First-principles data

With rev-vdW-DF2 on r²SCAN+rVV10 geometries, we obtain for one Kr atom in phosphorus-doped oxide (PSG) with 1 P per 8 Si (Si32P4O74 cell) (at the limiting aperture of a single model cell, centered 2.84 Å from the closest atom of the undeformed glass, with a nearest contact of 3.00 Å from diffusant Kr to network O) (remark: not checked against measurements; the glass is a bond-switching model; bonds of the glass change; the gas only turns or shifts at the saddle; counted from a lower form of the glass) an E_a for permeation (highest transition state on the easiest route through the glass vs. the free gas) of 1.40 eV and a diffusion activation energy E_D (maximum along the most favourable pathway through the glass, measured from the most stable site) of 1.59 eV.

With r²SCAN on r²SCAN+rVV10 geometries, we obtain for one Kr atom in vitreous HfSiO4 (single-cell bottleneck in a ring containing 3 hafnium, 4 silicon and 7 oxygen atoms, center-to-nearest-atom distance 1.6 Å in the pristine glass, closest approach 2.69 Å between Kr and O) (remark: not checked against measurements; a learned potential made the glass) an E_a for permeation (highest transition state on the easiest route through the glass vs. the free gas) of 3.03 eV and a diffusion activation energy E_D (maximum along the most favourable pathway through the glass, measured from the most stable site) of 2.92 eV.

Calculations on one CH4 molecule in hydrogenated amorphous carbon (a-C:H) with 36% H (modelled as C96H54) (at one cell's bottleneck, centred 1.65 Å from the nearest atom of the undisturbed glass, closest contact H to H 1.74 Å) with r²SCAN+rVV10 (remark: not checked against measurements; the glass is a bond-switching model) yield an E_a for permeation (highest transition state on the easiest route through the glass vs. the free gas) of 2.11 eV, a diffusion activation energy E_D (maximum along the most favourable pathway through the glass, measured from the most stable site) of 2.56 eV and a zero-point energy correction to the permeation barrier of 0.16 eV.

With rev-vdW-DF2 on r²SCAN+rVV10 geometries, we obtain for one HF molecule in organosilicate glass (SiCOH) with two methyl groups to three Si (modelled as Si27C18O45H54) (at one cell's bottleneck, centred 2.43 Å from the nearest atom of the undisturbed glass, closest contact H to H 2.20 Å) (remark: not checked against measurements; the glass is a bond-switching model; a lower path may be missing) an E_a for permeation (highest transition state on the easiest route through the glass vs. the free gas) of -0.19 eV and a diffusion activation energy E_D (maximum along the most favourable pathway through the glass, measured from the most stable site) of 0.33 eV.